Calculated properties

Compound, Symmetry, Method, Result
MnP5O15, P21/m, r²SCAN+U+rVV10 shifted to the HSE06 gap, calculated onset energy in excess of the band gap E_g 0.01 eV; energy at which direct absorption first reaches 10 per micrometre 3.11 eV; direct absorption coefficient at 589 nm 0.00 per μm; ideal solar conversion efficiency of a 0.5 micron thick PV cell without phonon-assisted absorption 9.7 %
CsK2LiH4, Cmcm, r2SCAN meta-GGA, K quadrupolar coupling magnitude 1.14 MHz; highest nuclear quadrupole resonance frequency of potassium 0.631 MHz; electric field gradient (EFG) V_zz at lithium nuclei -0.143 ×10²¹ V/m²; η_Q(Li) 0.39; Li quadrupolar coupling magnitude 0.138 MHz; highest nuclear quadrupole resonance frequency of lithium 0.071 MHz